Simulation summary

crystal	case	theory	remark	E_elec(products) − E_elec(reactants) [eV]	Gibbs free energy of reaction at 200 °C and 1 bar partial pressure of each gas [eV]	Gibbs free energy of reaction at 300 °C and 1 bar partial pressure of each gas [eV]	Gibbs free energy of reaction at 400 °C and 1 bar partial pressure of each gas [eV]
reaction Rh(EtCp)(cod)(g) + 39/2 HCHO(g) → Rh(s) + 39/2 CO(g) + 15 CH4(g)	cod: 1,5-cyclooctadiene	optB88-vdW//rev-vdW-DF2	this method missed its lab check, putting depositions too far uphill	-7.80	-18.00	-20.00	-21.98
the reaction Ru(CH3)Cp(CO)2(g) + chd(g) → Ru(s) + C6H6(g) + CpH(g) + 2 CO(g) + CH4(g)	chd: 1,3-cyclohexadiene	optB88-vdW//rev-vdW-DF2	this method missed its lab check, putting depositions too far uphill	0.71	-1.46	-1.87	-2.27
the reaction MoOCl4(g) + 3 HCOOH(g) → Mo(s) + 3 CO2(g) + 4 HCl(g) + H2O(g)	-	rev-vdW-DF2	this method missed its lab check, putting depositions too far uphill	0.84	-1.94	-2.44	-2.94